Calculated properties

At the r2SCAN+rVV10 level, neodymium-doped ZrO2 in the polar Pca2_1 phase, Nd on 6.25% of cation sites with compensating V_O on 1.56% of O sites (0 GPa, Zr30Nd2O63 quasirandom supercell, single configuration) shows a volume/cation of 34.46 Å^3 and a mean polar shift of the anions from ideal fluorite positions of 0.274 angstrom.
At the r2SCAN+rVV10 level, a slab model of the orthorhombic Pca21 HfO2 (111) surface (free-standing, 5 cation layers) (c as the polar axis, 2 surface oxygen exchanged one-for-one for NH on each side per 45 Å² cell) (remark: not checked against measurements; includes the effect of the field from its faces' net charge) shows a surface excess energy per unit area, averaged over the top and bottom surfaces and referenced to the crystal and free NH3 and H2O at 0 K of 2.418 J/m2, a formation energy relative to bulk monoclinic P21/c and gas-phase NH3 and H2O at 0 K of 722.7 meV per cation and a substitution energy relative to the clean slab, per O replaced by NH, with NH3 as reactant and H2O as by-product (negative if exothermic) of 0.918 eV.